Calculated properties

With HSE06 with spin-orbit coupling, we obtain for Zn2AsP (P212121) an excess of the least direct gap over the band gap by HSE06 with spin-orbit coupling of 0.45 eV and a narrowing of HSE06's band gap by spin-orbit coupling of 0.04 eV.
With HSE06 with spin-orbit coupling, we obtain for YBe2(BO3)2(OH) (C2) an excess of the least direct gap over the band gap by HSE06 with spin-orbit coupling of 0.00 eV and a narrowing of HSE06's band gap by spin-orbit coupling of 0.00 eV.
Calculations on PtGeSe (P2_13) with HSE06 with spin-orbit coupling yield an excess of the least direct gap over the band gap by HSE06 with spin-orbit coupling of 0.43 eV and a narrowing of HSE06's band gap by spin-orbit coupling of -0.02 eV.
Calculations on TlBi3Te2I6 (C2) with HSE06 with spin-orbit coupling yield an excess of the least direct gap over the band gap by HSE06 with spin-orbit coupling of 0.10 eV and a narrowing of HSE06's band gap by spin-orbit coupling of 0.93 eV.
With HSE06 with spin-orbit coupling, we obtain for CuInP4 (F222) an excess of the least direct gap over the band gap by HSE06 with spin-orbit coupling of 0.66 eV and a narrowing of HSE06's band gap by spin-orbit coupling of 0.01 eV.